Calculated properties

formula & space group & theory & remark & energy of mixing from CsRbTe and CsKTe in the F-43m structure [meV/atom] \\
\hline
Rb3KCs4Te4 & P-43m & HSE & doubtful: it includes the strain energy of another functional's geometry & 0.374 \\